Computed values

## Si, divacancy, charge +1, spin 1/2, about C2h symmetry, nucleus: Si with 4 Si at 2.35 to 2.37 Å, 5.91 Å from the atom with the most spin, mean of 4 alike
PBEsol on HSE06 geometries results
remark: the ground state is unsure; not the lowest state that a search found
integrated spin magnetization in the atom's Voronoi volume: 0.010 electrons

## monoclinic HfO2 (P21/c), Mg on Hf's site next to a vacancy of O, charge -1, spin 1/2, on the O site with 3 Hf at a mean 2.08 Å, about C1 symmetry, nucleus: Hf with 7 O at 2.05 to 2.25 Å, 3.38 Å from the atom with the most spin
DD-PBE0 on HSE06 geometries results
integrated spin magnetization in the atom's Voronoi volume: 0.007 electrons

## 4H-CSi, Ni-for-Si substitution, 4H polytype, charge -2, spin 1, on the hexagonal site of Si, about C3v symmetry, nucleus: Si with 4 C at 1.83 to 1.91 Å, 3.06 Å from the atom with the most spin, mean of 6 alike
DFT-HSE06 results
integrated spin magnetization in the atom's Voronoi volume: 0.011 electrons
d-orbital spin population in the atom's PAW sphere: 0.005 electrons

## α-quartz O2Si (No. 154), Y-for-Si substitution, charge +1, spin 1, about C1 symmetry, nucleus: Si with 4 O at 1.60 to 1.66 Å, 1.66 Å from the atom with the most spin
r²SCAN on HSE06 geometries results
remark: a lower, rearranged state exists
integrated spin magnetization in the atom's Voronoi volume: -0.001 electrons